DFT results

| Formula | Case | Method | Remark | ¹¹⁵In NQCC (C_Q) [MHz] | Quadrupolar asymmetry parameter η<sub>Q</sub> |
|---|---|---|---|---|---|
| InGaZnO<sub>4</sub> (amorphous, low density, 4.75 g/cm³) | In atom (bonded to 5 O; to 6 O without the defect; 2.65 Å from the defect) at an O vacancy holding one H (charge -1; as H on metal; the missing O was bonded to 2 In and 1 Ga; nearest metals Ga at 1.7 Å, In at 2.6 Å, Ga at 3.2 Å, Zn at 3.3 Å and In at 3.5 Å) | DFT-r2SCAN | such values missed their lab check, which had only other elements; a learned potential made the glass; it may ionize in a larger cell; metals trap two of the electrons, and in HSE06 such forms are almost never as stable as charge +1 | 342 | 0.36 |